Calculated properties

* Ti5MoMn6, (001) film, about 12 Å thick ({110} on the underlying cubic axes), with Zr for the outermost Ti: PBEsol work function Φ 4.13 eV
* La₂Pt₆Zn, (0001) thin film, ca. 12 Å thick, in the ordered crystal's own setting, outermost Pt sites occupied by Ni: r2SCAN work function Φ 4.33 eV
* HfTaSi [P4/nmm], (100) surface, 9.5 Å film: r2SCAN+SOC work function Φ 4.24 eV
* GdPt2Si2 [P4/nmm], (100) surface, 8.3 Å film: PBEsol work function Φ 4.31 eV
* NbVRu₂(110) surface [P4/mmm, No. 123], slab thickness = 6.2 Å: PBEsol work function Φ 4.73 eV
* NiNb₂S₄Se₂ [C2/m, No. 12], freestanding sheet, 2 ML: PBEsol work function Φ 5.40 eV
* TiPd₂(001) surface [I4/mmm, No. 139], slab thickness = 17.2 Å: r2SCAN work function Φ 4.60 eV
* IrCo₆Ni₅(001) surface [Immm, No. 71], slab thickness = 10.4 Å: LDA work function Φ 4.55 eV
* GeSeTe [C2/m, No. 12], freestanding sheet, 1-layer: r2SCAN+D3(BJ)+SOC work function Φ 4.78 eV
* Co2Sn3 [P63/mmc], (0001) surface, 12.6 Å film: OFR2 work function Φ 4.19 eV
* LaTe2S [Cmcm], sheet, 1 layer: MS0 (remark: doubtful) work function Φ 4.87 eV
* LaY4Ag [P4/mmm], (101) surface, 10.4 Å film: PBEsol work function Φ 3.01 eV